Crystal & Space group & Case & Functional & Remark & Valence band maximum below the vacuum level [eV] \\
\hline
antiferroelectric PbZrO$_{3}$ & - & (001)-oriented surface, O-terminated, with O and 2 Zr beneath, from the bulk band edges & HSE06 & - & 5.68 \\
HgBeS2 & Pna21 & (110) surface, ending in Hg over S, from the bulk band edges & HSE06 & - & 6.61 \\
Sr4RuO6 & R-3c & (01-12) surface, ending in O over 2 Sr, from the bulk band edges & HSE06 & - & 3.93 \\
Ho$_{3}$GaS$_{6}$ & Cmc2$_{1}$, No. 36 & (010)-oriented surface, terminated by 2 S, with S beneath, from the bulk band edges & HSE06 & 4f levels left out & 7.59 \\